{"compound": "Y₂Ni₂Te", "space_group": "P6̄m2", "method": "r2SCAN", "small-sphere absorption in water over the 400–700 nm range [μm²/μm³]": 14, "small-sphere absorption in water over the 700–1350 nm range [μm²/μm³]": 6.4}
{"compound": "Bi₄As₃S", "space_group": "Pm", "method": "r2SCAN+rVV10", "small-sphere absorption in water over the 400–700 nm range [μm²/μm³]": 6.6, "small-sphere absorption in water over the 700–1350 nm range [μm²/μm³]": 2.3}
{"compound": "YMg₂Ag₂", "space_group": "I4/mmm", "method": "r2SCAN", "small-sphere absorption in water over the 400–700 nm range [μm²/μm³]": 30, "small-sphere absorption in water over the 700–1350 nm range [μm²/μm³]": 4.2}
{"compound": "In₃Ga₈Al₃", "space_group": "Immm", "method": "r2SCAN", "small-sphere absorption in water over the 400–700 nm range [μm²/μm³]": 3.6, "small-sphere absorption in water over the 700–1350 nm range [μm²/μm³]": 1.1}
{"compound": "Mg₅Au₃Sn", "space_group": "P6₃/mcm", "method": "r2SCAN", "small-sphere absorption in water over the 400–700 nm range [μm²/μm³]": 12, "small-sphere absorption in water over the 700–1350 nm range [μm²/μm³]": 1.8}
{"compound": "Cu₂HfGe", "space_group": "Cmcm", "method": "r2SCAN", "small-sphere absorption in water over the 400–700 nm range [μm²/μm³]": 12, "small-sphere absorption in water over the 700–1350 nm range [μm²/μm³]": 4.0}
{"compound": "Cu₂ZnInSe₄", "space_group": "I4̄2m", "method": "r2SCAN", "small-sphere absorption in water over the 400–700 nm range [μm²/μm³]": 5.0, "small-sphere absorption in water over the 700–1350 nm range [μm²/μm³]": 17}
{"compound": "Li₆AuSn", "space_group": "R3̄m", "method": "r2SCAN", "small-sphere absorption in water over the 400–700 nm range [μm²/μm³]": 32, "small-sphere absorption in water over the 700–1350 nm range [μm²/μm³]": 6.8}